Calculated properties

Mg2AlVO6 in R3 | r2SCAN | hydrostatic bulk modulus 167 GPa
C14H12Br2CoO6 in C2/c | r2SCAN+rVV10 | quadrupole coupling size (Br) 557 MHz | highest NQR line (Br) 278 MHz
BaAgPuO5 in C2/c | r2SCAN+U | mean Bader basin volume (Ag) 21.4 Å³ | mean Bader basin volume (Ba) 25.9 Å³ | mean Bader basin volume (Pu) 13.2 Å³ | mean Bader basin volume (O) 15.4 Å³
orthorhombic calcium manganite | r2SCAN+U | electron mass (along c) 0.52 m_e | electron mass (along a) 0.54 m_e | electron mass (along b) 0.88 m_e
LaSbS2Br2 in P21/c | HSE06 | theoretical least direct gap 3.04 eV | theoretical band gap with spin-orbit coupling 2.92 eV | theoretical least direct gap with spin-orbit coupling 2.97 eV
trigonal cesium nitrate | r2SCAN | elastic constant (C15) 1.2 GPa
PbPuBr6 in C2/m | r2SCAN+rVV10 shifted to the HSE06 gap | theoretical onset above band gap 0.19 eV | onset of direct absorption at 10 per μm 2.56 eV | direct absorption at 589 nm 5.2 per μm | efficiency of an ideal solar cell 0.5 μm thick by direct absorption 25.9 %
ScCu8 in I4/mmm | r2SCAN | unscreened plasma energy of free electrons 5.23 eV | least unscreened plasma energy over polarisations 4.76 eV | lowest plasmon 11.59 eV | plasmonic quality −ε1/ε2 at 633 nm 0.89 | sunlight absorbed by an opaque piece 31 % | daylight through a 10 nm film 38 %
CsBa(CO3)F in P-6m2 | r2SCAN | bulk modulus 41 GPa
BaScAsH2 in Cmcm | r2SCAN | electron density of states mass 0.32 m_e | effective density of conduction states at 300 K 4.5e+18 per cm³ | distance to the next conduction band 1.33 eV | hole mass 0.12 m_e | hole density of states mass 0.43 m_e | effective density of valence states at 300 K 7.1e+18 per cm³
Ag8Au3 in C2/m | r2SCAN | electrons per atom (filled shells, Ag 4d) 9.9 | band centre from the Fermi level (filled shells, Ag 4d) -4.69 eV | electrons per atom (filled shells, Au 5d) 9.8 | band centre from the Fermi level (filled shells, Au 5d) -4.32 eV
YPdPt4 in P-6m2 | r2SCAN | unscreened plasma energy of free electrons 5.02 eV | least unscreened plasma energy over polarisations 4.52 eV | plasmonic quality −ε1/ε2 at 633 nm 0.42 | sunlight absorbed by an opaque piece 33 % | daylight through a 10 nm film 21 % | width of hyperbolic range 0.00 eV
Y2RuIn8 in P4/mmm | r2SCAN | colour CIELAB (L*) 84 | colour CIELAB (a*) 0.00 | colour CIELAB (b*) 1 | colour CIELAB (C*) 1
CaAgAl6 in P4/mmm | r2SCAN | shear modulus 39.8 GPa | Young's modulus 101 GPa | Poisson ratio 0.27 | density 3.24 g/cm³ | hydrostatic bulk modulus 71.6 GPa | universal anisotropy index 0.57
ScNiZnAl in F-43m | r2SCAN | interband ε2 (0.5 eV) 5.0 | interband ε2 (0.75 eV) 30 | interband ε2 (1 eV) 44 | interband ε2 (1.25 eV) 36 | interband ε2 (1.5 eV) 27 | interband ε2 (2 eV) 14
Ta12V in R-3m | r2SCAN | nearest neighbours (Ta–Ta) 2.53 Å | nearest neighbours (Ta–V) 2.62 Å
Ba2SrLaS4 in P2/m | r2SCAN+rVV10 | band centre from the Fermi level (filled shells, S 3p) -4.02 eV
C3H6NNaO4 in P21/c | r2SCAN+rVV10 shifted to the HSE06 gap | refractive index at 589 nm (perpendicular to the ab plane) 1.51 | refractive index at 589 nm (along a) 1.64 | refractive index at 589 nm (along b) 1.86
La2Cu3GaAl4 in P-4m2 | r2SCAN | field gradient Vzz (La) 6.76 ×10²¹ V/m² | field gradient's asymmetry (La) 0.66 | quadrupole coupling size (La) 33.7 MHz | highest NQR line (La) 6.88 MHz | field gradient Vzz (Ga) -6.28 ×10²¹ V/m² | field gradient's asymmetry (Ga) 0.00
C4H7N2O3PZn in P212121 | r2SCAN+rVV10 | bulk over shear modulus 2.25 | longitudinal sound speed 3.89 km/s | transverse sound speed 2.06 km/s | mean sound speed 2.30 km/s | Debye temperature 320 K | minimum lattice thermal conductivity 0.97 W/(m K)
SrBiSe3 in C2/m | r2SCAN + spin-orbit coupling | r2SCAN gap with the coupling 0.93 eV
MgSc2F8 in C2/m | r2SCAN shifted to the HSE06 gap | refractive index at long wavelengths 1.50 | electronic permittivity 2.25 | refractive index at 589 nm 1.51 | birefringence at long wavelengths 0.062 | birefringence at 589 nm 0.065 | Abbe number 83
K2PbZnCl6 in R-3 | HSE06 | theoretical band gap 4.1 eV
C26H36Cd2N2Se6 in P-1 | r2SCAN+rVV10 | field gradient Vzz (N) -0.141 ×10²¹ V/m² | field gradient's asymmetry (N) 0.62 | quadrupole coupling size (N) 0.070 MHz | highest NQR line (N) 0.063 MHz | field gradient Vzz (Cd) 9.22 ×10²¹ V/m² | field gradient's asymmetry (Cd) 0.75